1. bare AlAs(110), neutral Sb atom on As's site, surface cell area 1.36 nm²: HSE06-D3(BJ)//r2SCAN+rVV10 (remark: r2SCAN+rVV10 missed its lab check) segregation energy from the sixth atomic layer to the top atomic layer, negative if favourable -0.38 eV, energy change on moving the atom from the sixth layer to the second layer -0.05 eV, total-energy difference E_3rd layer − E_6th layer -0.09 eV, segregation energy to the 4th atomic layer from the 6th (negative = energetically favored) -0.02 eV
2. bare GaN(10-10), neutral As atom on N's site, surface cell area 1.32 nm²: ωB97M-V//r2SCAN+rVV10 (remark: r2SCAN+rVV10 missed its lab check) segregation energy from the sixth atomic layer to the top atomic layer, negative if favourable -3.15 eV, energy change on moving the atom from the sixth layer to the second layer -0.82 eV, total-energy difference E_3rd layer − E_6th layer -0.38 eV, segregation energy to the 4th atomic layer from the 6th (negative = energetically favored) -0.07 eV
3. bare AlSb(110), neutral Ga atom on Al's site, surface cell area 1.61 nm²: HSE06-D3(BJ)//r2SCAN+rVV10 (remark: r2SCAN+rVV10 missed its lab check) segregation energy from the sixth atomic layer to the top atomic layer, negative if favourable -0.18 eV, energy change on moving the atom from the sixth layer to the second layer 0.04 eV, total-energy difference E_3rd layer − E_6th layer 0.00 eV, segregation energy to the 4th atomic layer from the 6th (negative = energetically favored) 0.00 eV
4. bare InN(10-10), neutral Zn atom on In's site, surface cell area 1.61 nm²: HSE06-D3(BJ)//r2SCAN+rVV10 (remark: r2SCAN+rVV10 missed its lab check; may include the trapping of the dopant's carrier) segregation energy from the sixth atomic layer to the top atomic layer, negative if favourable -1.67 eV, energy change on moving the atom from the sixth layer to the second layer -0.57 eV, total-energy difference E_3rd layer − E_6th layer -0.48 eV, segregation energy to the 4th atomic layer from the 6th (negative = energetically favored) -0.20 eV
5. bare GaP(110), neutral Mg atom on Ga's site, surface cell area 1.25 nm²: r2SCAN+rVV10 (remark: this method missed its lab check) segregation energy from the sixth atomic layer to the top atomic layer, negative if favourable -0.44 eV, energy change on moving the atom from the sixth layer to the second layer -0.23 eV, total-energy difference E_3rd layer − E_6th layer -0.07 eV, segregation energy to the 4th atomic layer from the 6th (negative = energetically favored) -0.02 eV
6. bare GaAs(110), neutral Si atom on As's site, surface cell area 1.35 nm²: RPBE//r2SCAN+rVV10 (remark: r2SCAN+rVV10 missed its lab check) segregation energy from the sixth atomic layer to the top atomic layer, negative if favourable 0.33 eV, energy change on moving the atom from the sixth layer to the second layer 0.02 eV, total-energy difference E_3rd layer − E_6th layer 0.04 eV, segregation energy to the 4th atomic layer from the 6th (negative = energetically favored) 0.00 eV
7. clean InSb(110), neutral Mg atom on In's site, 1.80 nm² cell: r2SCAN+rVV10 (remark: this method missed its lab check) segregation energy from the sixth atomic layer to the top atomic layer, negative if favourable 0.09 eV, energy change on moving the atom from the sixth layer to the second layer 0.03 eV, total-energy difference E_3rd layer − E_6th layer 0.02 eV, segregation energy to the 4th atomic layer from the 6th (negative = energetically favored) -0.01 eV
8. bare InP(110), neutral C atom on P's site, surface cell area 1.47 nm²: rev-vdW-DF2//r2SCAN+rVV10 (remark: r2SCAN+rVV10 missed its lab check) segregation energy from the sixth atomic layer to the top atomic layer, negative if favourable 0.17 eV, energy change on moving the atom from the sixth layer to the second layer -0.05 eV, total-energy difference E_3rd layer − E_6th layer 0.10 eV, segregation energy to the 4th atomic layer from the 6th (negative = energetically favored) -0.02 eV
9. bare GaAs(110) with an in-plane strain of +3.0%, neutral Al atom on Ga's site, surface cell area 1.44 nm²: rev-vdW-DF2//r2SCAN+rVV10 (remark: r2SCAN+rVV10 missed its lab check) segregation energy from the sixth atomic layer to the top atomic layer, negative if favourable 0.23 eV, energy change on moving the atom from the sixth layer to the second layer -0.01 eV, total-energy difference E_3rd layer − E_6th layer 0.01 eV, segregation energy to the 4th atomic layer from the 6th (negative = energetically favored) 0.00 eV